DFT results

Calculations on a vacancy–F defect pair ($\mathrm{V_{Ge}}$–$\mathrm{F_{i}}$) in diamond-cubic Ge (net spin 2 μB at charge -1 and 1 μB at charge -2) with r²SCAN (remark: the spin is unsure; a lower electronic state was found; such values missed their lab check) yield a Franck–Condon energy E$_{FC}$ in final charge state -1, from the ground-state geometry of initial charge state -2 of 0.10 eV, a Huang–Rhys factor in charge state -1, starting from the geometry of charge state -2 of 11, a ħΩ (charge -1, -1/-2 configuration coordinate) of 9 meV, a Franck–Condon energy E$_{FC}$ in final charge state -2, from the ground-state geometry of initial charge state -1 of 0.10 eV, a Huang–Rhys factor in charge state -2, starting from the geometry of charge state -1 of 11 and a ħΩ (charge -2, -1/-2 configuration coordinate) of 9 meV.
With DD-r2SCAN, we obtain for a vacancy–vacancy defect pair ($\mathrm{V_{O}}$–$\mathrm{V_{Zn}}$) in monoclinic InGaZnO$_4$ in P2/m, No. 10 (with its cations ordered, on the O site with 2 Ga + 2 Zn neighbours at a mean 1.99 Å, net spin 1 μB at charge +1 and 0 μB at charge 0) (remark: one charge is never the lowest (negative U); such values missed their lab check) a Franck–Condon energy E$_{FC}$ in final charge state +1, from the ground-state geometry of initial charge state 0 of 1.00 eV, a Huang–Rhys factor in charge state +1, starting from the geometry of charge state 0 of 29, a ħΩ (charge +1, +1/0 configuration coordinate) of 30 meV, a Franck–Condon energy E$_{FC}$ in final charge state 0, from the ground-state geometry of initial charge state +1 of 1.22 eV, a Huang–Rhys factor in charge state 0, starting from the geometry of charge state +1 of 32 and a ħΩ (charge 0, +1/0 configuration coordinate) of 34 meV.
Calculations on a Mg–H defect pair ($\mathrm{Mg_{Si}}$–$\mathrm{H_{i}}$) in quartz (SiO$_2$) in P3$_2$21, No. 154 (net spin 1 μB at charge 0 and 0 μB at charge -1) with r²SCAN (remark: such values missed their lab check) yield a Franck–Condon energy E$_{FC}$ in final charge state 0, from the ground-state geometry of initial charge state -1 of 0.71 eV, a Huang–Rhys factor in charge state 0, starting from the geometry of charge state -1 of 19, a ħΩ (charge 0, 0/-1 configuration coordinate) of 23 meV, a Franck–Condon energy E$_{FC}$ in final charge state -1, from the ground-state geometry of initial charge state 0 of 0.98 eV, a Huang–Rhys factor in charge state -1, starting from the geometry of charge state 0 of 28 and a ħΩ (charge -1, 0/-1 configuration coordinate) of 26 meV.
Calculations on Al on Si's site next to a vacancy of Si in diamond cubic Si in Fd-3m (net spin 1 μB at charge 0 and 2 μB at charge -1) with DD-r2SCAN (remark: the spin is unsure; such values missed their lab check) yield a Franck–Condon energy E$_{FC}$ in final charge state 0, from the ground-state geometry of initial charge state -1 of 0.03 eV, a Huang–Rhys factor in charge state 0, starting from the geometry of charge state -1 of 2.2, a ħΩ (charge 0, 0/-1 configuration coordinate) of 14 meV, a Franck–Condon energy E$_{FC}$ in final charge state -1, from the ground-state geometry of initial charge state 0 of 0.05 eV, a Huang–Rhys factor in charge state -1, starting from the geometry of charge state 0 of 2.8 and a ħΩ (charge -1, 0/-1 configuration coordinate) of 17 meV.
With HSE06, we obtain for a Sb-for-Si substitution ($\mathrm{Sb_{Si}}$) in beta-Si$_3$N$_4$ in P6$_3$/m, No. 176 (net spin 1 μB at charge 0 and 0 μB at charge -1, in a metastable form at charge -1) (remark: one charge is never the lowest (negative U); such values missed their lab check) a Franck–Condon energy E$_{FC}$ in final charge state 0, from the ground-state geometry of initial charge state -1 of 1.12 eV, a Huang–Rhys factor in charge state 0, starting from the geometry of charge state -1 of 31, a ħΩ (charge 0, 0/-1 configuration coordinate) of 31 meV, a Franck–Condon energy E$_{FC}$ in final charge state -1, from the ground-state geometry of initial charge state 0 of 1.16 eV, a Huang–Rhys factor in charge state -1, starting from the geometry of charge state 0 of 27 and a ħΩ (charge -1, 0/-1 configuration coordinate) of 38 meV.
With HSE06, we obtain for a Cd-for-Al substitution ($\mathrm{Cd_{Al}}$) in 2H-AlN (net spin 2 μB at charge +1 and 1 μB at charge 0) (remark: such values missed their lab check) a Franck–Condon energy E$_{FC}$ in final charge state +1, from the ground-state geometry of initial charge state 0 of 0.47 eV, a Huang–Rhys factor in charge state +1, starting from the geometry of charge state 0 of 8.1, a ħΩ (charge +1, +1/0 configuration coordinate) of 44 meV, a Franck–Condon energy E$_{FC}$ in final charge state 0, from the ground-state geometry of initial charge state +1 of 0.51 eV, a Huang–Rhys factor in charge state 0, starting from the geometry of charge state +1 of 8.1 and a ħΩ (charge 0, +1/0 configuration coordinate) of 49 meV.
With r²SCAN, we obtain for a Mo-for-Hf substitution ($\mathrm{Mo_{Hf}}$) in monoclinic HfO$_2$ (net spin 2 μB at charge -2 and 1 μB at charge -3) (remark: one charge is never the lowest (negative U); one charge would lose its carrier to a band; such values missed their lab check) a Franck–Condon energy E$_{FC}$ in final charge state -2, from the ground-state geometry of initial charge state -3 of 1.28 eV.
Calculations on a Ge-for-N substitution ($\mathrm{Ge_{N}}$) in alpha-GaN (net spin 1 μB at charge +4 and 2 μB at charge +3, in a metastable form at charge +4) with DD-r2SCAN (remark: it has rearranged away from the named sites; one charge is never the lowest (negative U); the same atoms are lower as another defect; the spin is unsure; such values missed their lab check) yield a Franck–Condon energy E$_{FC}$ in final charge state +4, from the ground-state geometry of initial charge state +3 of 0.82 eV and a Franck–Condon energy E$_{FC}$ in final charge state +3, from the ground-state geometry of initial charge state +4 of 1.97 eV.